First-principles data

Task: estimate the HSEsol result for KTlBiF6 (Pmmm).
Answer: computed direct band gap 3.45 eV, computed E_g^SOC 2.93 eV, mass density 6.54 g cm⁻³ and ΔE vs. competing phases 38 meV atom⁻¹

Q: What does r2SCAN meta-GGA give for the (211) NbRh3 surface (Pm-3m)?
A: The E_surf is 2.85 J m-2.

Q: What does r²SCAN+rVV10 give for ScAg3Sb2 (P4mm)?
A: The mass density is 8.01 g cm⁻³, the ΔE vs. competing phases is 48 meV atom⁻¹, the cohesive energy per atom is 3.55 eV/atom and the Fermi-level density of states is 0.29 per eV per atom.

Task: estimate the r2SCAN meta-GGA result for MoBO3 (R-3c).
Answer: mass density 5.13 g cm⁻³, ΔE vs. competing phases 56 meV atom⁻¹ and cohesive energy per atom 6.23 eV/atom

Q: What does r2SCAN meta-GGA give for Ca2MgMn2P2O2 (I4/mmm)?
A: The average volume per atom is 15.8 Å³ per atom.

Task: estimate the r²SCAN+U+rVV10 result for CrSn2O6 (P21/c).
Answer: mass density 6.43 g cm⁻³, ΔE vs. competing phases 49 meV atom⁻¹ and Fermi-level density of states 0.03 per eV per atom

Task: estimate the r²SCAN+rVV10 result for Cu2PF (P1).
Answer: average volume per atom 13.2 Å³ per atom

Task: estimate the r2SCAN meta-GGA result for Sn3BN5 (P21/m).
Answer: average volume per atom 11.6 Å³ per atom

Task: estimate the r2SCAN meta-GGA result for TiNi2Si2Bi (Pm) (remark: the magnetic order is undecided).
Answer: net magnetization 0.01 μB/atom

Q: What does r²SCAN+rVV10 give for Co2SnBr6 (I4mm)?
A: The net magnetization is 0.00 μB/atom.

Q: What does HSE06 hybrid DFT give for NaScTe2 (R-3m)?
A: The computed direct band gap is 2.15 eV.

Q: What does r2SCAN meta-GGA give for MgAl2SiC3 (Pnma)?
A: The mass density is 3.07 g cm⁻³, the ΔE vs. competing phases is 38 meV atom⁻¹ and the cohesive energy per atom is 5.38 eV/atom.

Q: What does r2SCAN meta-GGA give for CaZnSiP2Te (R3m)?
A: The net magnetization is 0.00 μB/atom.

Task: estimate the r2SCAN meta-GGA result for Sr3LaScN4 (P21/c).
Answer: ΔH_f -1.18 eV/atom

Q: What does r2SCAN meta-GGA give for ScAlCO (R-3m)?
A: The net magnetization is 0.00 μB/atom.

Q: What does HSE06 hybrid DFT give for Ni2MoO5 (I41/amd)?
A: The computed energy band gap is 2.01 eV.